Calculated properties

| Crystal | Symmetry | Functional | Calculated minimum vertical gap between the valence and conduction bands [eV] | Calculated electronic band gap Eg with SOC included [eV] |
|---|---|---|---|---|
| Cs2TeBrClF4 | C2/c | HSE06 | 4.83 | 4.71 |